MACE-MPA-0 (machine-learned potential) gives monoclinic Pt3NiSi4 (Pm) (-1% biaxial strain in the (001) plane) a ΔE vs. the undeformed cell of 2.259 meV atom⁻¹ and an average in-plane stress (tensile positive) of -2.531 GPa.
PBE gives trigonal Ba2SrTi3O9 (P3m1) (+1.5% biaxial strain in the (001) plane) (remark: doubtful: the cells may differ in a second way, such as a distortion that only some of them made, so their differences needn't come from the stated change) a ΔE vs. the undeformed cell of 3.840 meV atom⁻¹ and an average in-plane stress (tensile positive) of 3.492 GPa.
PET-OMat-S (machine-learned potential) gives rhombohedral Cd2SSe (R-3m) (+1.6% biaxial strain in the (0001) plane) a ΔE vs. the undeformed cell of 3.784 meV atom⁻¹ and an average in-plane stress (tensile positive) of 1.672 GPa.
PBE predicts that beta-K2CO3 (C2/c) (+1% uniaxial strain along [010]) has a ΔE vs. the undeformed cell of 0.337 meV atom⁻¹ and an axial stress under uniaxial loading (tensile positive) of 0.507 GPa.
EAM (force field) predicts that orthorhombic TiMo (Cmmm) (+3.38% shear strain between [100] and [010]) (remark: doubtful: it relaxed to a cell whose proportions differ from the given one's by over 8%) has a ΔE vs. the undeformed cell of 5.505 meV atom⁻¹ and a shear stress component of 3.166 GPa.
PET-MAD-S 1.6 (machine-learned potential) gives a 2D sheet of LuNbS6 (+1.5% uniaxial strain in its plane, at right angles to a shortest lattice vector) a ΔE vs. the undeformed cell of 1.337 meV atom⁻¹ and a σ2D (uniaxial, tensile positive) of 1.258 N/m.
SevenNet-0 (machine-learned potential) gives monoclinic Nb2CrSe4 (C2/m) (+2% uniaxial strain along [100], other dimensions held) a ΔE vs. the undeformed cell of 2.530 meV atom⁻¹ and an axial stress under uniaxial loading (tensile positive) of 2.137 GPa.
SevenNet-0 (machine-learned potential) gives tetragonal Co4NiAl5 (P4/m) (-2.4% biaxial strain in the (001) plane) a ΔE vs. the undeformed cell of 7.380 meV atom⁻¹ and an average in-plane stress (tensile positive) of -4.114 GPa.
PBEsol gives hexagonal H4NF (P63mc) (+6.75% shear strain between [1-100] and [0001]) a ΔE vs. the undeformed cell of 0.735 meV atom⁻¹ and a shear stress component of 0.333 GPa.
GFN1-xTB (tight binding) gives monoclinic Ga3Al3NP5 (Cm) (+2% uniaxial strain along [010]) a ΔE vs. the undeformed cell of 2.492 meV atom⁻¹ and an axial stress under uniaxial loading (tensile positive) of 1.939 GPa.
PET-OMat-S (machine-learned potential) gives tetragonal CoNi2GeAl2 (P4mm) (+2.4% uniaxial strain along [110]) a ΔE vs. the undeformed cell of 3.003 meV atom⁻¹ and an axial stress under uniaxial loading (tensile positive) of 3.335 GPa.
SevenNet-0 (machine-learned potential) gives tetragonal In5PAs4 (I-4) (+2% biaxial strain in the (001) plane, other dimensions held) a ΔE vs. the undeformed cell of 6.540 meV atom⁻¹ and an average in-plane stress (tensile positive) of 1.716 GPa.
MACE-MPA-0 (machine-learned potential) predicts that trigonal LaLuY2O6 (P3m1) (-2.25% biaxial strain in the (0001) plane) has a ΔE vs. the undeformed cell of 11.77 meV atom⁻¹ and an average in-plane stress (tensile positive) of -6.122 GPa.
r²SCAN gives SnSi3 (P3m1) (+1.6% biaxial strain in the (0001) plane) a ΔE vs. the undeformed cell of 6.772 meV atom⁻¹ and an average in-plane stress (tensile positive) of 2.791 GPa.
PBE predicts that a 2D sheet of TiSn2Se6 (-3% uniaxial strain along a shortest lattice vector) has a ΔE vs. the undeformed cell of 6.854 meV atom⁻¹ and a σ2D (uniaxial, tensile positive) of -1.831 N/m.
rigid-ion Morse (force field) gives orthorhombic perovskite barium metatitanate (+4.5% uniaxial strain along [100]) (remark: doubtful) a ΔE vs. the undeformed cell of 9.448 meV atom⁻¹ and an axial stress under uniaxial loading (tensile positive) of 5.050 GPa.
r²SCAN gives SnGa4Se7 (Pc) (+1% uniaxial strain along [001], other dimensions held) a ΔE vs. the undeformed cell of 0.376 meV atom⁻¹ and an axial stress under uniaxial loading (tensile positive) of 0.572 GPa.
PBE predicts that monoclinic InGaAl2As2Sb2 (Pm) (+2.4% biaxial strain in the (001) plane) has a ΔE vs. the undeformed cell of 10.05 meV atom⁻¹ and an average in-plane stress (tensile positive) of 2.305 GPa.
LDA gives trigonal HfZrS4 (P-3m1) (+1.6% biaxial strain in the (0001) plane, other dimensions held) a ΔE vs. the undeformed cell of 5.509 meV atom⁻¹ and an average in-plane stress (tensile positive) of 2.661 GPa.
PET-OMat-S (machine-learned potential) predicts that geikielite (MgTiO3) (R-3) (-1% uniaxial strain along [11-20]) has a ΔE vs. the undeformed cell of 0.797 meV atom⁻¹ and an axial stress under uniaxial loading (tensile positive) of -2.379 GPa.
PBE+D3(BJ) predicts that CuPt-ordered GaAlAs2 (R3m) (+2% biaxial strain in the (0001) plane, other dimensions held) has a ΔE vs. the undeformed cell of 9.375 meV atom⁻¹ and an average in-plane stress (tensile positive) of 3.166 GPa.
rigid-ion Morse (force field) gives rhombohedral Zn2SnGeO6 (R3) (-2.4% biaxial strain in the (0001) plane) a ΔE vs. the undeformed cell of 16.27 meV atom⁻¹ and an average in-plane stress (tensile positive) of -10.73 GPa.
PBEsol gives In6AlPAs6 (Cm) (+2% biaxial strain in the (010) plane, other dimensions held) a ΔE vs. the undeformed cell of 8.844 meV atom⁻¹ and an average in-plane stress (tensile positive) of 2.555 GPa.
PET-OMat-S (machine-learned potential) gives InGaO3 (R32) (-2.25% biaxial strain in the (0001) plane) a ΔE vs. the undeformed cell of 12.91 meV atom⁻¹ and an average in-plane stress (tensile positive) of -8.114 GPa.
GFN1-xTB (tight binding) gives chlorargyrite (silver monochloride) (+1.5% biaxial strain in the (110) plane) a ΔE vs. the undeformed cell of 1.437 meV atom⁻¹ and an average in-plane stress (tensile positive) of 0.701 GPa.
GFN1-xTB (tight binding) predicts that monoclinic ScIn7N8 (C2/m) (-2% uniaxial strain along [001]) has a ΔE vs. the undeformed cell of 3.310 meV atom⁻¹ and an axial stress under uniaxial loading (tensile positive) of -4.856 GPa.
PET-OMAD-S (machine-learned potential) gives orthorhombic BaCaAu2Si2 (Pmm2) (-4.5% uniaxial strain along [001], other dimensions held) a ΔE vs. the undeformed cell of 20.87 meV atom⁻¹ and an axial stress under uniaxial loading (tensile positive) of -6.662 GPa.
GFN1-xTB (tight binding) predicts that Bi2Te3 (R-3m) (+1% biaxial strain in the (0001) plane) has a ΔE vs. the undeformed cell of 0.842 meV atom⁻¹ and an average in-plane stress (tensile positive) of 0.424 GPa.
GFN1-xTB (tight binding) predicts that cubic dititanium carbide (Ti2C) (Fd-3m) (+3% biaxial strain in the (001) plane, other dimensions held) has a ΔE vs. the undeformed cell of 32.09 meV atom⁻¹ and an average in-plane stress (tensile positive) of 11.75 GPa.
GFN1-xTB (tight binding) predicts that gallium monoarsenide (GaAs) (+1% biaxial strain in the (110) plane) has a ΔE vs. the undeformed cell of 1.618 meV atom⁻¹ and an average in-plane stress (tensile positive) of 1.079 GPa.
PBEsol predicts that Dion–Jacobson rubidium lanthanum tantalate (+3% biaxial strain in the (110) plane, other dimensions held) has a ΔE vs. the undeformed cell of 13.55 meV atom⁻¹ and an average in-plane stress (tensile positive) of 4.709 GPa.
GFN1-xTB (tight binding) gives tetragonal AlGaP2 (P-4m2) (-1.5% uniaxial strain along [110]) a ΔE vs. the undeformed cell of 1.046 meV atom⁻¹ and an axial stress under uniaxial loading (tensile positive) of -1.018 GPa.